DFT results

amorphous phase of In-Ga-Zn-O with 1:3:6 cation stoichiometry, O atom (bonded to 2 Ga and 1 Zn; 3.47 Å from the defect) at interstitial H (charge -1; as H on metal; nearest metals Ga at 1.6 Å, Ga at 2.0 Å, Ga at 2.9 Å, In at 3.0 Å and Zn at 3.3 Å); r²SCAN (remark: not checked against measurements; a learned potential made the glass; usually not the lowest form at this charge; without the cell's charged background, about 0.2 eV higher per unit of positive charge; with the core hole its sign may differ); initial-state O 1s core-level binding energy shift relative to the O average in the defect-free film 0.37 eV; initial-state contribution to the O 1s binding energy shift, referenced to the same atom with no defect present -0.08 eV
amorphous ternary oxide containing indium and gallium in a mole ratio of 1 to 2, O atom (bonded to 2 In and 2 Ga; to 2 In and 1 Ga without the defect; 2.57 Å from the defect) at an O vacancy (charge 0; the missing O was bonded to 1 In and 3 Ga; nearest metals Ga at 1.6 Å, Ga at 1.7 Å, Ga at 2.3 Å, In at 2.7 Å and Ga at 3.2 Å); r²SCAN (remark: not checked against measurements; a learned potential made the glass; with the core hole its sign may differ); initial-state O 1s core-level binding energy shift relative to the O average in the defect-free film 0.05 eV; initial-state contribution to the O 1s binding energy shift, referenced to the same atom with no defect present 0.19 eV
amorphous phase of In-Ga-Zn-O with 10:1:1 cation stoichiometry, O atom (bonded to 4 In; 2.77 Å from the defect) at an O vacancy with one H 2.7 Å away (charge -1; as H on metal; the missing O was bonded to 3 In; the metals nearest to the vacant site are Ga at 1.6 Å, In at 2.1 Å, In at 2.1 Å, In at 2.2 Å and In at 3.9 Å); r²SCAN (remark: not checked against measurements; a learned potential made the glass; it may ionize in a larger cell; metals trap two of the electrons, and in HSE06 such forms are almost never as stable as charge +1; without the cell's charged background, about 0.2 eV higher per unit of positive charge; with the core hole its sign may differ); initial-state O 1s core-level binding energy shift relative to the O average in the defect-free film 0.07 eV; initial-state contribution to the O 1s binding energy shift, referenced to the same atom with no defect present -0.19 eV
amorphous Ga-Zn oxide (Ga:Zn = 1:1), O atom (bonded to 1 Ga and 2 Zn; 2.52 Å from the defect) at an O vacancy holding two H (charge +2; as one H on metal and a hydroxyl; the missing O was bonded to 2 Ga and 1 Zn; nearest metals Zn at 1.7 Å, Ga at 1.8 Å, Ga at 3.0 Å, Ga at 3.1 Å and Ga at 3.6 Å); r²SCAN (remark: not checked against measurements; a learned potential made the glass; includes a lasting rearrangement of the glass; without the cell's charged background, about 0.2 eV higher per unit of positive charge; with the core hole its sign may differ); initial-state O 1s core-level binding energy shift relative to the O average in the defect-free film -0.26 eV; initial-state contribution to the O 1s binding energy shift, referenced to the same atom with no defect present -0.02 eV
amorphous phase of In-Ga-Zn-O with 2:1:3 cation stoichiometry, O atom (neighbours Zn at 1.98 Å (which has 4 O), In at 2.05 Å (4 O), In at 2.22 Å (6 O); 2.28 Å from the defect) at an O vacancy (charge +2; the missing O was bonded to 3 In and 1 Zn; nearest metals Zn at 2.1 Å, In at 2.2 Å, In at 2.4 Å, In at 2.6 Å and In at 3.5 Å); r²SCAN (remark: not checked against measurements; a learned potential made the glass; includes a lasting rearrangement of the glass; without the cell's charged background, about 0.2 eV higher per unit of positive charge; with the core hole its sign may differ); initial-state O 1s core-level binding energy shift relative to the O average in the defect-free film 0.64 eV; initial-state contribution to the O 1s binding energy shift, referenced to the same atom with no defect present 1.00 eV
amorphous phase of In-Ga-Zn-O with 1:1:2 cation stoichiometry, O atom (bonded to 2 In and 2 Zn; 2.94 Å from the defect) at an O vacancy (charge +2; the missing O was bonded to 4 In; nearest metals In at 2.3 Å, In at 2.4 Å, In at 2.4 Å, Zn at 2.8 Å and In at 3.3 Å); r²SCAN (remark: not checked against measurements; a learned potential made the glass; includes a lasting rearrangement of the glass; without the cell's charged background, about 0.2 eV higher per unit of positive charge; with the core hole its sign may differ); initial-state O 1s core-level binding energy shift relative to the O average in the defect-free film 0.58 eV; initial-state contribution to the O 1s binding energy shift, referenced to the same atom with no defect present 0.24 eV
amorphous phase of In-Ga-Zn-O with 3:1:2 cation stoichiometry, O atom (bonded to 2 In and 2 Zn; 3.57 Å from the defect) at an O vacancy with one H 2.8 Å away (charge -1; as H on metal; the missing O was bonded to 2 In, 1 Ga and 1 Zn; the metals nearest to the vacant site are In at 1.5 Å, In at 2.1 Å, Zn at 2.2 Å, Ga at 2.2 Å and Ga at 3.4 Å); r²SCAN (remark: not checked against measurements; a learned potential made the glass; metals trap two of the electrons, and in HSE06 such forms are almost never as stable as charge +1; without the cell's charged background, about 0.2 eV higher per unit of positive charge; with the core hole its sign may differ); initial-state O 1s core-level binding energy shift relative to the O average in the defect-free film 0.33 eV; initial-state contribution to the O 1s binding energy shift, referenced to the same atom with no defect present -0.14 eV
Ga₂O₃ with an amorphous structure, O atom (bonded to 3 Ga; 3.69 Å from the defect) (the higher in shift of 2 such) at interstitial H (charge -1; as H on metal; nearest metals Ga at 1.5 Å, Ga at 2.6 Å, Ga at 3.4 Å, Ga at 3.4 Å and Ga at 3.5 Å); r²SCAN (remark: not checked against measurements; a learned potential made the glass; usually not the lowest form at this charge; without the cell's charged background, about 0.2 eV higher per unit of positive charge; with the core hole its sign may differ); initial-state O 1s core-level binding energy shift relative to the O average in the defect-free film -0.11 eV; initial-state contribution to the O 1s binding energy shift, referenced to the same atom with no defect present -0.03 eV
amorphous In-Zn oxide (In:Zn = 1:3), O atom (bonded to 1 In and 3 Zn; 3.71 Å from the defect) at an O vacancy with one H 2.1 Å away (charge -1; as H on metal; the missing O was bonded to 2 In and 2 Zn; the metals nearest to the vacant site are Zn at 1.7 Å, In at 2.0 Å, Zn at 2.3 Å, In at 2.6 Å and Zn at 2.6 Å); r²SCAN (remark: not checked against measurements; a learned potential made the glass; it may ionize in a larger cell; metals trap two of the electrons, and in HSE06 such forms are almost never as stable as charge +1; without the cell's charged background, about 0.2 eV higher per unit of positive charge; with the core hole its sign may differ); initial-state O 1s core-level binding energy shift relative to the O average in the defect-free film 0.27 eV; initial-state contribution to the O 1s binding energy shift, referenced to the same atom with no defect present -0.03 eV
amorphous ternary oxide containing indium and gallium in a mole ratio of 1 to 1, O atom (neighbours In at 2.04 Å (which has 5 O), In at 2.05 Å (5 O), In at 2.22 Å (5 O); 2.55 Å from the defect) at an O vacancy holding one H (charge -1; as H on metal; the missing O was bonded to 3 In and 1 Ga; nearest metals In at 1.6 Å, Ga at 1.7 Å, In at 2.4 Å, In at 2.4 Å and Ga at 3.6 Å); r²SCAN (remark: not checked against measurements; a learned potential made the glass; metals trap two of the electrons, and in HSE06 such forms are almost never as stable as charge +1; without the cell's charged background, about 0.2 eV higher per unit of positive charge; with the core hole its sign may differ); initial-state O 1s core-level binding energy shift relative to the O average in the defect-free film -0.44 eV; initial-state contribution to the O 1s binding energy shift, referenced to the same atom with no defect present 0.33 eV
amorphous phase of In-Ga-Zn-O with 3:2:1 cation stoichiometry, O atom (bonded to 2 In and 2 Ga; 3.60 Å from the defect) at interstitial H (charge -1; as H on metal; nearest metals In at 1.8 Å, Ga at 2.4 Å, Ga at 2.9 Å, In at 2.9 Å and Zn at 3.0 Å); r²SCAN (remark: not checked against measurements; a learned potential made the glass; usually not the lowest form at this charge; without the cell's charged background, about 0.2 eV higher per unit of positive charge; with the core hole its sign may differ); initial-state O 1s core-level binding energy shift relative to the O average in the defect-free film -0.19 eV; initial-state contribution to the O 1s binding energy shift, referenced to the same atom with no defect present -0.01 eV
amorphous In-Ga oxide (In:Ga = 1:5), O atom (bonded to 3 Ga; 3.14 Å from the defect) at an O vacancy holding one H (charge -1; as H on metal; the missing O was bonded to 1 In and 2 Ga; nearest metals Ga at 1.7 Å, In at 1.9 Å, Ga at 2.1 Å, Ga at 3.1 Å and Ga at 3.6 Å); r²SCAN (remark: not checked against measurements; a learned potential made the glass; metals trap two of the electrons, and in HSE06 such forms are almost never as stable as charge +1; without the cell's charged background, about 0.2 eV higher per unit of positive charge; with the core hole its sign may differ); initial-state O 1s core-level binding energy shift relative to the O average in the defect-free film 0.14 eV; initial-state contribution to the O 1s binding energy shift, referenced to the same atom with no defect present 0.08 eV
amorphous ternary oxide containing gallium and zinc in a mole ratio of 1 to 2, O atom (bonded to 2 Ga and 1 Zn; 2.98 Å from the defect) at an O vacancy (charge 0; the missing O was bonded to 3 Ga and 1 Zn; nearest metals Ga at 1.6 Å, Ga at 1.7 Å, Ga at 2.1 Å, Zn at 2.4 Å and Ga at 3.1 Å); r²SCAN (remark: not checked against measurements; a learned potential made the glass; with the core hole its sign may differ); initial-state O 1s core-level binding energy shift relative to the O average in the defect-free film -0.04 eV; initial-state contribution to the O 1s binding energy shift, referenced to the same atom with no defect present -0.19 eV
amorphous phase of In-Ga-Zn-O with 1:1:4 cation stoichiometry, O atom (bonded to 4 Zn; 2.65 Å from the defect) at interstitial H (charge -1; as H on metal; nearest metals Zn at 1.9 Å, In at 1.9 Å, Zn at 2.2 Å, Zn at 2.5 Å and Zn at 3.2 Å); r²SCAN (remark: not checked against measurements; a learned potential made the glass; usually not the lowest form at this charge; includes a lasting rearrangement of the glass; without the cell's charged background, about 0.2 eV higher per unit of positive charge; with the core hole its sign may differ); initial-state O 1s core-level binding energy shift relative to the O average in the defect-free film -0.60 eV; initial-state contribution to the O 1s binding energy shift, referenced to the same atom with no defect present -0.24 eV
amorphous phase of InGaZnO₄ (3 K/ps quench), O atom (bonded to 1 In, 1 Ga and 1 Zn; 2.98 Å from the defect) at interstitial H (charge -1; as a hydroxyl; nearest metals Zn at 2.5 Å, In at 2.6 Å, In at 2.7 Å, In at 2.7 Å and In at 2.7 Å); r²SCAN (remark: not checked against measurements; a learned potential made the glass; metals trap two of the electrons, and in HSE06 such forms are almost never as stable as charge +1; includes a lasting rearrangement of the glass; without the cell's charged background, about 0.2 eV higher per unit of positive charge; with the core hole its sign may differ); initial-state O 1s core-level binding energy shift relative to the O average in the defect-free film -0.28 eV; initial-state contribution to the O 1s binding energy shift, referenced to the same atom with no defect present -0.24 eV
amorphous ternary oxide containing indium and zinc in a mole ratio of 1 to 2, O atom (bonded to 1 In and 3 Zn; 3.14 Å from the defect) at an O vacancy holding one H (charge +1; as H on metal; the missing O was bonded to 5 Zn; nearest metals Zn at 1.9 Å, Zn at 2.0 Å, Zn at 2.1 Å, Zn at 2.4 Å and Zn at 2.5 Å); r²SCAN (remark: not checked against measurements; a learned potential made the glass; without the cell's charged background, about 0.2 eV higher per unit of positive charge; with the core hole its sign may differ); initial-state O 1s core-level binding energy shift relative to the O average in the defect-free film -0.37 eV; initial-state contribution to the O 1s binding energy shift, referenced to the same atom with no defect present -0.29 eV
amorphous ternary oxide containing gallium and zinc in a mole ratio of 2 to 1, O atom (neighbours Ga at 1.84 Å (which has 4 O), Ga at 1.87 Å (4 O), Ga at 1.95 Å (5 O)), defect-free quenched configuration #4; r²SCAN (remark: not checked against measurements; a learned potential made the glass); initial-state O 1s core-level binding energy shift relative to the O average in the defect-free film 0.08 eV
amorphous ternary oxide containing indium and zinc in a mole ratio of 1 to 5, O atom (bonded to 4 Zn; 3.32 Å from the defect) at interstitial H (charge -1; as H on metal; nearest metals Zn at 1.7 Å, Zn at 1.7 Å, Zn at 1.9 Å, Zn at 3.1 Å and Zn at 3.2 Å); r²SCAN (remark: not checked against measurements; a learned potential made the glass; usually not the lowest form at this charge; without the cell's charged background, about 0.2 eV higher per unit of positive charge; with the core hole its sign may differ); initial-state O 1s core-level binding energy shift relative to the O average in the defect-free film 0.45 eV; initial-state contribution to the O 1s binding energy shift, referenced to the same atom with no defect present 0.35 eV
amorphous ternary oxide containing indium and gallium in a mole ratio of 2 to 1, O atom (bonded to 2 In and 1 Ga; 2.75 Å from the defect) at an O vacancy holding one H (charge -1; as H on metal; the missing O was bonded to 3 In and 1 Ga; nearest metals In at 1.9 Å, Ga at 2.1 Å, In at 2.1 Å, In at 2.6 Å and In at 3.3 Å); r²SCAN (remark: not checked against measurements; a learned potential made the glass; the structure isn't a minimum in HSE06; it may ionize in a larger cell; metals trap two of the electrons, and in HSE06 such forms are almost never as stable as charge +1; without the cell's charged background, about 0.2 eV higher per unit of positive charge; with the core hole its sign may differ); initial-state O 1s core-level binding energy shift relative to the O average in the defect-free film -0.26 eV; initial-state contribution to the O 1s binding energy shift, referenced to the same atom with no defect present -0.14 eV
amorphous In-Zn oxide (In:Zn = 5:1), O atom (bonded to 4 In; 2.30 Å from the defect) at an O vacancy (charge +2; the missing O was bonded to 3 In; nearest metals In at 2.3 Å, In at 2.5 Å, In at 3.0 Å, In at 3.6 Å and In at 3.7 Å); r²SCAN (remark: not checked against measurements; a learned potential made the glass; includes a lasting rearrangement of the glass; without the cell's charged background, about 0.2 eV higher per unit of positive charge; with the core hole its sign may differ); initial-state O 1s core-level binding energy shift relative to the O average in the defect-free film 0.31 eV; initial-state contribution to the O 1s binding energy shift, referenced to the same atom with no defect present -0.17 eV
amorphous phase of In-Ga-Zn-O with 1:4:1 cation stoichiometry, O atom (bonded to 3 Ga; 2.80 Å from the defect) at an O vacancy holding one H (charge -1; as H on metal; the missing O was bonded to 1 In, 2 Ga and 1 Zn; nearest metals Ga at 1.7 Å, Zn at 2.1 Å, In at 2.3 Å, Ga at 2.6 Å and Ga at 3.4 Å); r²SCAN (remark: not checked against measurements; a learned potential made the glass; metals trap two of the electrons, and in HSE06 such forms are almost never as stable as charge +1; includes a lasting rearrangement of the glass; without the cell's charged background, about 0.2 eV higher per unit of positive charge; with the core hole its sign may differ); initial-state O 1s core-level binding energy shift relative to the O average in the defect-free film 0.00 eV; initial-state contribution to the O 1s binding energy shift, referenced to the same atom with no defect present 0.03 eV
amorphous ternary oxide containing indium and zinc in a mole ratio of 2 to 1, O atom (neighbours Zn at 2.03 Å (which has 4 O), In at 2.17 Å (5 O), In at 2.18 Å (5 O), In at 2.31 Å (5 O)), defect-free quenched configuration #4; r²SCAN (remark: not checked against measurements; a learned potential made the glass); initial-state O 1s core-level binding energy shift relative to the O average in the defect-free film 0.60 eV
amorphous ternary oxide containing indium and zinc in a mole ratio of 1 to 1, O atom (bonded to 4 In; 2.96 Å from the defect) at an O vacancy (charge 0; the missing O was bonded to 2 In and 2 Zn; nearest metals In at 1.7 Å, In at 2.0 Å, Zn at 2.1 Å, Zn at 2.5 Å and In at 3.6 Å); r²SCAN (remark: not checked against measurements; a learned potential made the glass; with the core hole its sign may differ); initial-state O 1s core-level binding energy shift relative to the O average in the defect-free film 0.31 eV; initial-state contribution to the O 1s binding energy shift, referenced to the same atom with no defect present 0.00 eV
amorphous ternary oxide containing gallium and zinc in a mole ratio of 1 to 5, O atom (bonded to 1 Ga and 2 Zn; 2.72 Å from the defect) at an O vacancy (charge 0; the missing O was bonded to 2 Ga and 1 Zn; nearest metals Ga at 1.6 Å, Ga at 1.8 Å, Zn at 2.5 Å, Zn at 3.0 Å and Zn at 3.4 Å); r²SCAN (remark: not checked against measurements; a learned potential made the glass; with the core hole its sign may differ); initial-state O 1s core-level binding energy shift relative to the O average in the defect-free film -0.03 eV; initial-state contribution to the O 1s binding energy shift, referenced to the same atom with no defect present 0.04 eV
amorphous ternary oxide containing indium and gallium in a mole ratio of 3 to 1, O atom (bonded to 4 In; 3.39 Å from the defect) at an O vacancy (charge 0; the missing O was bonded to 4 In; nearest metals In at 1.5 Å, In at 2.2 Å, In at 2.2 Å, In at 2.5 Å and In at 3.7 Å); r²SCAN (remark: not checked against measurements; a learned potential made the glass; with the core hole its sign may differ); initial-state O 1s core-level binding energy shift relative to the O average in the defect-free film 0.03 eV; initial-state contribution to the O 1s binding energy shift, referenced to the same atom with no defect present 0.11 eV
amorphous phase of In-Ga-Zn-O with 4:1:1 cation stoichiometry, O atom (bonded to 2 In and 1 Zn; 2.57 Å from the defect) at an O vacancy holding one H (charge +1; as H on metal; the missing O was bonded to 3 In; nearest metals In at 2.1 Å, In at 2.2 Å, In at 2.2 Å, In at 3.0 Å and In at 3.5 Å); r²SCAN (remark: not checked against measurements; a learned potential made the glass; without the cell's charged background, about 0.2 eV higher per unit of positive charge; with the core hole its sign may differ); initial-state O 1s core-level binding energy shift relative to the O average in the defect-free film 0.35 eV; initial-state contribution to the O 1s binding energy shift, referenced to the same atom with no defect present 0.36 eV
amorphous phase of In-Ga-Zn-O with 1:3:2 cation stoichiometry, O atom (bonded to 1 In and 2 Ga; 3.14 Å from the defect) at an O vacancy holding one H (charge -1; as H on metal; the missing O was bonded to 2 Ga and 1 Zn; nearest metals Ga at 1.5 Å, Ga at 1.6 Å, Zn at 2.0 Å, Ga at 3.5 Å and Zn at 3.5 Å); r²SCAN (remark: not checked against measurements; a learned potential made the glass; metals trap two of the electrons, and in HSE06 such forms are almost never as stable as charge +1; without the cell's charged background, about 0.2 eV higher per unit of positive charge; with the core hole its sign may differ); initial-state O 1s core-level binding energy shift relative to the O average in the defect-free film 0.01 eV; initial-state contribution to the O 1s binding energy shift, referenced to the same atom with no defect present -0.51 eV
amorphous phase of In-Ga-Zn-O with 2:1:2 cation stoichiometry, O atom (bonded to 1 In, 1 Ga and 2 Zn; 3.90 Å from the defect) at interstitial H (charge +1; as a hydroxyl; nearest metals Zn at 2.5 Å, Zn at 2.5 Å, Ga at 2.5 Å, In at 2.7 Å and In at 3.2 Å); r²SCAN (remark: not checked against measurements; a learned potential made the glass; without the cell's charged background, about 0.2 eV higher per unit of positive charge; with the core hole its sign may differ); initial-state O 1s core-level binding energy shift relative to the O average in the defect-free film 0.38 eV; initial-state contribution to the O 1s binding energy shift, referenced to the same atom with no defect present 0.10 eV
In₂O₃ with an amorphous structure, O atom (of a hydroxyl; neighbours In at 2.10 Å (which has 5 O), In at 2.27 Å (6 O); H at 0.981 Å; 0.98 Å from the defect) at interstitial H (charge +1; as a hydroxyl; nearest metals In at 2.6 Å, In at 2.6 Å, In at 2.6 Å, In at 2.7 Å and In at 2.8 Å); r²SCAN (remark: not checked against measurements; a learned potential made the glass; without the cell's charged background, about 0.2 eV higher per unit of positive charge; with the core hole its sign may differ); initial-state O 1s core-level binding energy shift relative to the O average in the defect-free film 0.56 eV; initial-state contribution to the O 1s binding energy shift, referenced to the same atom with no defect present 0.92 eV
amorphous phase of In-Ga-Zn-O with 3:1:1 cation stoichiometry, O atom (bonded to 4 In; 2.65 Å from the defect) at interstitial H (charge -1; as H on metal; nearest metals In at 1.8 Å, In at 2.2 Å, In at 2.8 Å, Ga at 3.6 Å and In at 3.6 Å); r²SCAN (remark: not checked against measurements; a learned potential made the glass; the structure isn't a minimum in HSE06; usually not the lowest form at this charge; includes a lasting rearrangement of the glass; without the cell's charged background, about 0.2 eV higher per unit of positive charge; with the core hole its sign may differ); initial-state O 1s core-level binding energy shift relative to the O average in the defect-free film -0.12 eV; initial-state contribution to the O 1s binding energy shift, referenced to the same atom with no defect present -0.11 eV
amorphous phase of In-Ga-Zn-O with 5:1:3 cation stoichiometry, O atom (bonded to 1 In and 3 Zn; 2.63 Å from the defect) at interstitial H (charge -1; as H on metal; nearest metals In at 1.8 Å, In at 2.0 Å, Zn at 2.5 Å, Zn at 2.7 Å and In at 2.9 Å); r²SCAN (remark: not checked against measurements; a learned potential made the glass; usually not the lowest form at this charge; without the cell's charged background, about 0.2 eV higher per unit of positive charge; with the core hole its sign may differ); initial-state O 1s core-level binding energy shift relative to the O average in the defect-free film -0.35 eV; initial-state contribution to the O 1s binding energy shift, referenced to the same atom with no defect present -0.19 eV